interstitial F at the asymmetric 52.2° grain boundary (3 -4 0)/(2 -11 10) (Σ75) in bcc Mo, site ranked 41 of 129 from the most stable by a learned potential, 0.67 solute atoms per nm² by RPBE (remark: not checked against measurements; it moved off that site as it relaxed) -> segregation energy E_seg, referenced to the lowest-energy site in bulk Mo (negative means segregation is favorable) -2.15 eV